Calculated properties

formula; symmetry; method; r2SCAN gap with the coupling [eV]
C29H28O4; I-4; r2SCAN with spin–orbit coupling; 4.02